Computed values

Within DFT-r2SCAN, MgGa8 intermetallic in I4/mmm, no. 139 is found to have an imaginary part of the interband dielectric function at 3 eV of 5.4 and an imaginary part of the interband dielectric function at 5 eV of 1.1.
the calcium tin sulfide CaSnS3 in R-3, no. 148 was studied in DFT-r2SCAN, where its n-type DOS effective mass equals 1.6 m0, its effective conduction band density of states (300 K) equals 5e+19 per cm³, its ΔE to next CB equals 0.24 eV, its effective mass (holes) equals 1.5 m0, its effective hole mass for density of states calculations equals 6.6 m0 and its effective DOS Nv (T = 300 K) equals 4.3e+20 per cm³.
Ta3Mo intermetallic in P4/nmm, no. 129 was studied in DFT-r2SCAN, where its real permittivity ε′ at 633 nm equals 1.5 and its ε2 at 633 nm equals 19.
Within r²SCAN+U, Sr2GdCu2NbO8 in I4/mcm is found to have a magnetization M of 0.00 μB per atom.
Ca2Ni2Zn in Immm was studied in DFT-r2SCAN, where its shear modulus of elasticity equals 30.3 GPa, its Young's modulus of elasticity equals 78.6 GPa, its Poisson coefficient equals 0.30, its density equals 4.62 g/cm^3, its bulk modulus equals 63.7 GPa and its universal elastic anisotropy index equals 0.41.
Ba2Ga intermetallic in Pnma, no. 62 was studied in DFT-r2SCAN, where its mean Bader atomic volume of barium equals 35.2 Å^3 and its mean Bader atomic volume of gallium equals 51.8 Å^3.
Within r²SCAN shifted to the HSE06 gap, the cesium indium tin fluoride CsInSn2F8 in P-1, no. 2 is found to have a refractive index extrapolated to infinite wavelength of 1.65, an electronic dielectric constant of 2.73, an index of refraction at 589 nm of 1.69, a birefringence in the long-wavelength limit of 0.051, a birefringence at 589 nm of 0.063 and a reciprocal dispersive power of 26.
Within DFT-r2SCAN, the zirconium palladium arsenide ZrPdAs2 in P4/nmm, no. 129 is found to have a resistivity–mean free path product along the worst axis of 31.0 ×10⁻¹⁶ Ω m².
Li2CaMnCl6 in R3 was studied in r²SCAN+U, where its mean Bader atomic volume of lithium equals 3.8 Å^3, its mean Bader atomic volume of calcium equals 13.2 Å^3, its mean Bader atomic volume of manganese equals 11.6 Å^3 and its mean Bader atomic volume of chlorine equals 31.1 Å^3.
ordered LaPd2As0.5P1.5 in P-4m2, no. 115 was studied in DFT-r2SCAN, where its shortest Pd–P bond length equals 2.40 angstrom, its shortest Pd–As bond length equals 2.48 angstrom and its shortest La–Pd bond length equals 3.25 angstrom.
La2ScAu3Al4 intermetallic in P-4m2, no. 115 was studied in DFT-r2SCAN, where its mean Bader atomic volume of lanthanum equals 23.1 Å^3, its mean Bader atomic volume of scandium equals 13.0 Å^3, its mean Bader atomic volume of gold equals 34.3 Å^3 and its mean Bader atomic volume of aluminum equals 13.6 Å^3.
Within DFT-r2SCAN, TaV5Mo2 intermetallic in I4/mmm, no. 139 is found to have a volume of 14.5 Å³/atom.
Rb2MoS4 in Pnma was studied in r²SCAN+rVV10, where its shortest Mo–S bond length equals 2.18 angstrom and its shortest Rb–S bond length equals 3.26 angstrom.
Within DFT-r2SCAN, the potassium indium tungsten oxide K3InW2O9 in P-3m1, no. 164 is found to have a ΔE(VB1–VB2) of 0.00 eV.
Ba6Sn7S20 in C2/c was studied in r²SCAN+rVV10 shifted to the HSE06 gap, where its calculated energy difference ΔE (absorption onset minus band gap) equals 0.07 eV, its E_onset (direct absorption, α = 10/μm) equals 3.45 eV, its α_dir(589 nm) equals 0.00 per μm and its theoretical maximum power conversion efficiency of a 0.5 μm thick solar cell from direct absorption equals 9.2 %.
Within DFT-r2SCAN, the barium strontium rhodium oxide BaSr2RhO6 in P2_1/c, no. 14 is found to have a magnitude of e²qQ/h at the Sr site of 45.4 MHz, a highest Sr NQR frequency of 6.93 MHz, a main component Vzz of the EFG tensor at Rh of 2.02 ×10²¹ V/m² and an asymmetry parameter η of the Rh EFG tensor of 0.75.
Within r²SCAN+rVV10, the scandium selenide ScSe3 in Cmcm, no. 63 is found to have an absorption cross section per unit volume of a small sphere in water from 400 to 700 nm of 18 μm²/μm³ and an absorption cross section per unit volume of a small sphere in water from 700 to 1350 nm of 1.2 μm²/μm³.
Within r²SCAN + SOC, cesium magnesium phosphate in Pnma, no. 62 is found to have a hole-band spin splitting of 0.00 meV, a k-linear spin-splitting coefficient of the valence band of 0.00 eV Å, a conduction band spin-splitting energy of 0.00 meV and a CB spin-splitting coefficient α of 0.00 eV Å.
Within r²SCAN+rVV10, (CH3NH3)2NaRuCl6 in C2/m, no. 12 is found to have an on-site magnetic moment m_Ru of 0.74 μ_B.
Ti4ZnC2Bi in P-6m2, no. 187 was studied in DFT-r2SCAN, where its C11 equals 263 GPa, its C12 equals 92.3 GPa, its C13 equals 58.8 GPa, its C33 equals 202 GPa and its C44 equals 61.6 GPa.
Within r²SCAN+rVV10, C10H10Br2Cl4CuN2 in P-1, no. 2 is found to have a n(N 2p) per atom summed over filled states of 3.2, an occupied N 2p band center relative to the valence band maximum of -7.14 eV, a n(H 1s) per atom summed over filled states of 0.6, an occupied H 1s band center relative to the valence band maximum of -6.54 eV, a n(Cu 3d) per atom summed over filled states of 9.3 and an occupied Cu 3d band center relative to the valence band maximum of -1.88 eV.
Within DFT-r2SCAN, the silver magnesium scandium fluoride Ag2MgScF7 in Imm2, no. 44 is found to have a mean Bader atomic volume of silver of 20.0 Å^3, a mean Bader atomic volume of magnesium of 4.4 Å^3, a mean Bader atomic volume of scandium of 8.1 Å^3 and a mean Bader atomic volume of fluorine of 14.1 Å^3.
Within r²SCAN+rVV10, C10H2F4 in P2_1/c, no. 14 is found to have a shear modulus of elasticity of 4.9 GPa, a Young's modulus of elasticity of 13.1 GPa, a Poisson coefficient of 0.34, a density of 1.76 g/cm^3, a bulk modulus of 12.4 GPa and a universal elastic anisotropy index of 5.4.
SrAgZn2 intermetallic in R3m, no. 160 was studied in DFT-r2SCAN, where its average partial charge on strontium by Bader partitioning equals 1.38 e, its average partial charge on silver by Bader partitioning equals -0.80 e and its average partial charge on zinc by Bader partitioning equals -0.29 e.